Computed values

* NbRu5(100) slab (space group Cmmm, No. 65), t_film = 3.8 Å: optB86b-vdW E_vac − EF 4.60 eV
* Pd2AgSb, (110) film, about 9 Å thick (on the ordered crystal's own axes), with Au for the outermost Ag: r²SCAN E_vac − EF 4.89 eV
* Pd3S2(10-11) slab (space group R32, No. 155), t_film = 4.4 Å: TM E_vac − EF 4.82 eV
* Fe3Si4(001) slab (space group C2/m, No. 12), t_film = 13.3 Å: HSE06 (remark: doubtful) E_vac − EF 4.26 eV
* Au6CuAl2(010) slab (space group Fmmm, No. 69), t_film = 11.2 Å: r²SCAN E_vac − EF 4.59 eV
* Pt3TeSe5, Sb substituting for Te in a sheet, 1 in 4: r2SCAN+SOC (remark: doubtful) E_vac − EF 5.63 eV
* MgSc2N(10-10) slab (space group P63/mmc, No. 194), t_film = 13.9 Å: GGA-PBEsol E_vac − EF 3.16 eV
* YScAgZn(110) slab (space group F-43m, No. 216), t_film = 9.8 Å: AM05 E_vac − EF 2.80 eV
* NbPt6Ni2, (100) slab, ca. 11 Å thick, in the ordered crystal's own setting, outermost Pt sites occupied by Pd: HSE06 E_vac − EF 4.94 eV
* Ag8Sb(100) slab (space group I4/mmm, No. 139), t_film = 13.0 Å: LDA E_vac − EF 4.36 eV
* Ca3Ga2Ge2(010) slab (space group Immm, No. 71), t_film = 11.1 Å: r²SCAN E_vac − EF 3.62 eV
* Rh5Al(010) slab (space group Cmmm, No. 65), t_film = 11.4 Å: r2SCAN+SOC E_vac − EF 4.82 eV
* BaMgAu2Zn, (100) slab, roughly 9 angstroms thick: HSE06 E_vac − EF 3.33 eV
* Mn2FeAl3(101) slab (space group P4/mmm, No. 123), t_film = 10.8 Å: v2-sregTM E_vac − EF 4.19 eV
* Sc3S2(0001) slab (space group R-3c, No. 167), t_film = 11.7 Å: HSE06 E_vac − EF 4.07 eV
* Sc5ZrAu4(101) slab (space group P4/mmm, No. 123), t_film = 9.8 Å: r2SCAN+D3(BJ) E_vac − EF 3.75 eV
* Sc2InN3(010) slab (space group C2/c, No. 15), t_film = 4.8 Å: r²SCAN E_vac − EF 4.24 eV
* RuWO5(110) slab (space group Pmma, No. 51), t_film = 4.0 Å: r2SCAN+rVV10 E_vac − EF 5.42 eV
* MgRuCoSi(110) slab (space group F-43m, No. 216), t_film = 8.2 Å: BEEF-vdW E_vac − EF 4.38 eV
* YbCu2Si2, (100) slab, roughly 8 angstroms thick: GGA-PBEsol E_vac − EF 4.16 eV
* Hf3PtS4Te4 (space group P2/m, No. 10), nanosheet, 1-layer slab: r2SCAN+D3(BJ) E_vac − EF 4.97 eV
* Hf5Bi4(001) slab (space group I4/m, No. 87), t_film = 3.8 Å: HSE06 E_vac − EF 4.15 eV
* MgRuNiGa(110) slab (space group F-43m, No. 216), t_film = 8.4 Å: r2SCAN+rVV10 E_vac − EF 4.27 eV
* Ta2IrAl3(10-10) slab (space group P63/mmc, No. 194), t_film = 4.4 Å: GGA-PBEsol E_vac − EF 4.01 eV
* AgF3 (silver trifluoride) (space group Pnma, No. 62), (100) slab, t_film = 8.6 Å: WC (remark: doubtful) E_vac − EF 8.46 eV
* Ta4Nb5 (space group P-3m1), (10-10) surface, 12.0 Å film: HSE06 E_vac − EF 3.80 eV
* AuCrTe2(11-20) slab (space group R-3m, No. 166), t_film = 7.9 Å: r2SCAN+rVV10 E_vac − EF 5.18 eV
* AgAuCuSn, (010) slab, ca. 9 Å thick, in the ordered crystal's own setting, outermost Ag sites occupied by In: MGGAC E_vac − EF 4.30 eV
* W6Ag(10-10) slab (space group R-3, No. 148), t_film = 10.3 Å: r²SCAN E_vac − EF 4.71 eV
* CaIr2B2, (010) slab, ~9 Å thick, outermost Ca replaced by Gd: GGA-PBEsol E_vac − EF 4.65 eV
* Mg3Pd, (11-20) film, about 12 Å thick, with Au for the outermost Mg: GGA-PBEsol E_vac − EF 4.72 eV
* CuInSn (space group R-3m), (11-20) surface, 4.5 Å film: vdW-DF-cx E_vac − EF 4.03 eV